Computed values

formula & symmetry & case & method & remark & result \\
\hline
Pt$_{3}$CuAl$_{2}$ & P4/mmm & Ag on the Cu site, 1 in every 4 substituted & HSE06 hybrid DFT & - & density of states within about 0.4 eV of the Fermi level 0.235 states/eV per atom \\
ordered Zr$_{0.5}$Ti$_{0.5}$TaSnTe$_{6}$ & P1 & - & rev-vdW-DF2 & - & density of states within about 0.4 eV of the Fermi level 0.483 states/eV per atom \\
Nb$_{5}$Mo$_{5}$Si$_{6}$ & P1 & neutral interstitial N, 32-atom simulation cell & r2SCAN+SOC & - & density of states within about 0.4 eV of the Fermi level 0.551 states/eV per atom \\
ZrNi$_{2}$Cu & I4/mmm & neutral antisite Zr on the Ni sublattice, 32-atom simulation cell & GGA-PBEsol & - & density of states within about 0.4 eV of the Fermi level 0.548 states/eV per atom \\
PdNi2Sn & P4/mmm & - & HISS & doubtful: the average over energy may be far from the value at the Fermi level itself, and can even change the other way & density of states within about 0.4 eV of the Fermi level 0.383 states/eV per atom \\
Cu3AsS4 & P-43m & V substituting for As, 1 in 4 & r2SCAN meta-GGA & doubtful: the average over energy may be far from the value at the Fermi level itself, and can even change the other way & density of states within about 0.4 eV of the Fermi level 0.346 states/eV per atom \\
TaMo$_{3}$ & P4/mmm & vanadium on the Mo site (site 1 of 4), 1 in every 24 substituted & HSE12s & - & density of states within about 0.4 eV of the Fermi level 0.451 states/eV per atom \\
YPd$_{6}$Ga$_{4}$ & P$\bar{6}$m2 & neutral antisite Y on the Pd sublattice (4-fold site), 33-atom simulation cell & AM05 & - & density of states within about 0.4 eV of the Fermi level 0.410 states/eV per atom \\
6R-tantalum diselenide & - & P on the Se site (site 4 of 4), dopant: P, 6.25% & HSE06+D3(BJ) & doubtful: the cells may differ in a second way, such as a distortion that only some of them made, so their differences needn't come from the stated change & density of states within about 0.4 eV of the Fermi level 0.381 states/eV per atom \\
PbMn$_{2}$O$_{6}$ & P$\bar{3}$1m & - & GGA-PBEsol & not the ground state & density of states within about 0.4 eV of the Fermi level 0.355 states/eV per atom; spin polarisation near the Fermi level 58.65 %; largest spin moment on one atom 2.340 μB \\
Cu3Zn & I4/mmm & Cd substituting for Zn, 1 in 9 & HSEsol & - & density of states within about 0.4 eV of the Fermi level 0.221 states/eV per atom \\
Ni$_{3}$Ag$_{5}$Au$_{4}$In$_{4}$ & P$\bar{4}$3m & - & DFT-LDA & - & density of states within about 0.4 eV of the Fermi level 0.418 states/eV per atom \\
Zr$_{3}$TiWSi$_{3}$ & P$\bar{6}$c2 & neutral Zr self-interstitial, 32-atom simulation cell & r2SCAN meta-GGA & - & density of states within about 0.4 eV of the Fermi level 0.526 states/eV per atom \\
MgTiPtPd & F$\bar{4}$3m & neutral Pt vacancy, 32-atom simulation cell & r2SCAN meta-GGA & - & density of states within about 0.4 eV of the Fermi level 0.688 states/eV per atom \\
antiperovskite MgCo$_{3}$C & Pm$\bar{3}$m & Cu on the Mg site, dopant: Cu, 12.5% & MGGAC & - & density of states within about 0.4 eV of the Fermi level 0.624 states/eV per atom; spin polarisation near the Fermi level -48.29 %; net spin moment of the cell 31.85 μB; largest spin moment on one atom 1.533 μB \\
Au$_{2}$Ag$_{3}$Zn$_{6}$ & C2/m & - & HSE06 hybrid DFT & doubtful & density of states within about 0.4 eV of the Fermi level 0.259 states/eV per atom \\
Ta$_{2}$W$_{2}$Ru & I4/mmm & neutral Ru vacancy, 25-atom simulation cell & MS2 & - & density of states within about 0.4 eV of the Fermi level 0.537 states/eV per atom \\
tetragonal SrCuO$_{2}$ & - & As on the O site, 1 in every 16 substituted & r2SCAN meta-GGA & - & density of states within about 0.4 eV of the Fermi level 0.191 states/eV per atom \\
ordered TaW$_{0.5}$Mo$_{1.5}$N$_{2}$ & P4mm & O on the N site (site 2 of 4), 1 in every 16 substituted & GGA-PBEsol & - & density of states within about 0.4 eV of the Fermi level 0.323 states/eV per atom \\
La2Rh4ZnGa3 & P-4m2 & Ni substituting for Zn, 1 in 4 & r2SCAN+rVV10 & - & density of states within about 0.4 eV of the Fermi level 0.511 states/eV per atom \\
In2B2PSb3 & P-4m2 & - & MS-PBEl & - & density of states within about 0.4 eV of the Fermi level 0.102 states/eV per atom \\
MgLa$_{7}$ & Fm$\bar{3}$m & neutral La vacancy (next to 10 La and 2 Mg), 32-atom simulation cell & HSE06 hybrid DFT & - & density of states within about 0.4 eV of the Fermi level 1.087 states/eV per atom \\
ordered TaMoS$_{0.5}$Se$_{3.5}$ & Pm & - & mBEEF & - & density of states within about 0.4 eV of the Fermi level 0.493 states/eV per atom \\
CsO3 & P21/c & - & r2SCAN meta-GGA & - & density of states within about 0.4 eV of the Fermi level 0.661 states/eV per atom \\
corundum-type titanium sesquioxide & R$\bar{3}$c & Sb on the Ti site, 1 in every 16 substituted & r2SCAN meta-GGA & - & density of states within about 0.4 eV of the Fermi level 0.472 states/eV per atom \\
V$_{2}$Ru$_{3}$Ir$_{3}$ & P$\bar{6}$m2 & Au on the Ir site, 1 in every 9 substituted & GGA-PBEsol & - & density of states within about 0.4 eV of the Fermi level 0.981 states/eV per atom \\
HfVS4 & P-3m1 & - & MS1 & - & density of states within about 0.4 eV of the Fermi level 0.327 states/eV per atom; spin polarisation near the Fermi level 84.53 %; largest spin moment on one atom 1.383 μB \\
FeAg2ZnO4 & P2/m & - & BLYP & - & density of states within about 0.4 eV of the Fermi level 0.342 states/eV per atom; spin polarisation near the Fermi level -69.26 %; largest spin moment on one atom 1.748 μB \\
ordered Hf$_{3}$In$_{0.5}$Al$_{0.5}$ & P4/mmm & Cd on the Al site, 1 in every 4 substituted & r2SCAN+rVV10 & - & density of states within about 0.4 eV of the Fermi level 0.765 states/eV per atom \\
Sc$_{4}$InC$_{2}$S & P$\bar{6}$m2 & neutral antisite S on the In sublattice, 32-atom simulation cell & HISS & - & density of states within about 0.4 eV of the Fermi level 0.162 states/eV per atom \\
Pt2CuAl & P4/mmm & Ge substituting for Cu, 1 in 8 & HSEsol & - & density of states within about 0.4 eV of the Fermi level 0.174 states/eV per atom \\
Sc3PtC & Imma & neutral C vacancy, 30-atom cell & GGA-PBEsol & - & density of states within about 0.4 eV of the Fermi level 0.902 states/eV per atom \\